Computed values

According to DFT-PBEsol, a sheet of MnFeSSe (in-plane uniaxial ε = +2.4%, ⊥ shortest lattice translation, other dimensions kept constant) (remark: doubtful) has a mean distance to the nearest neighbour of 2.247 Å, a height between the outermost atoms of 2.686 Å, a shortest distance from S to its first shell of neighbours of 2.208 Å and a longest distance from S to its first shell of neighbours of 2.216 Å.